transition state for the gas-phase ligand-exchange reaction InCl3 + Al(C2H5)3 → In(C2H5)Cl2 + Al(C2H5)2Cl, singlet path by ωB97X-D3(BJ) => Al-Cl distance (forming bond) 2.18 angstrom, Mayer bond order of the forming Al-Cl bond 0.90
the transition state of the gas-phase ligand exchange BCl3 + AlH3 → BHCl2 + AlH2Cl, singlet path, step 2 of 2 by ωB97X-D3(BJ) => Al-Cl bond distance (bond that forms during the reaction) 2.15 angstrom, Al–Cl Mayer BO (bond made in the reaction) 0.95
gaseous AlCl2(dmae), dmae: 2-dimethylaminoethoxo by PBE0-D3(BJ) => Al-Cl bond length (central atom to ligand) 2.112 angstrom, Al-O bond length (central atom to ligand) 1.726 angstrom, Al-N bond length (central atom to ligand) 2.017 angstrom, intrinsic atomic orbital partial charge on the central aluminum 1.10 e, q_Bader(Al), central atom 2.47 e
Al(CH3)2Cl + Al(C2H5)3 → Al(C2H5)(CH3)2 + Al(C2H5)2Cl (gas-phase ligand exchange) by ωB97X-D3(BJ) => R_Al–Cl (reacting bond in reactant 1) 2.11 angstrom, BO_Mayer(Al–Cl) of the reacting bond in reactant 1 1.14, net charge on the Al atom in reactant 1 by Hirshfeld partitioning 0.58 e, d(Al–C) of the reacting bond in the second reactant 1.96 angstrom, Mayer bond order of the second reactant's reacting aluminum–carbon bond 1.03, Hirshfeld partial charge on the Al atom of the second reactant 0.57 e
an intermediate of the gas-phase ligand exchange ScCl3 + AlH(CH3)2 → ScHCl2 + Al(CH3)2Cl, singlet, with both the old and the new bonds by ωB97X-D3(BJ) => Al-Cl bond distance (bond that forms during the reaction) 2.35 angstrom, Al–Cl Mayer BO (bond made in the reaction) 0.52
protolytic elimination of HCl from AlCl3 + H2O2 to form Al(OOH)Cl2 in the gas phase by ωB97X-D3(BJ) => R_Al–Cl (reacting bond in reactant 1) 2.07 angstrom, BO_Mayer(Al–Cl) of the reacting bond in reactant 1 1.27, net charge on the Al atom in reactant 1 by Hirshfeld partitioning 0.54 e, d(H–O) of the reacting bond in the second reactant 0.97 angstrom, Mayer bond order of the second reactant's reacting hydrogen–oxygen bond 0.98
product complex (PC) for the ligand exchange AlCl3(g) + Al(CH3)3(g) → Al(CH3)Cl2(g) + Al(CH3)2Cl(g), singlet by ωB97X-D3(BJ) => Al–Cl distance (bond broken in the reaction) 2.27 angstrom, Mayer bond order of the reaction's scissile Al–Cl bond 0.69, Al–C distance (bond broken in the reaction) 4.35 angstrom, Mayer bond order of the reaction's scissile Al–C bond 0.00, Al-C bond distance (bond that forms during the reaction) 1.93 angstrom, Al–C Mayer BO (bond made in the reaction) 1.15
the product complex of the gas-phase ligand exchange Ti(CH3)Cl3 + Al(CH3)3 → Ti(CH3)2Cl2 + Al(CH3)2Cl, singlet by ωB97X-D3(BJ) => Al-Cl bond distance (bond that forms during the reaction) 2.27 angstrom, Al–Cl Mayer BO (bond made in the reaction) 0.63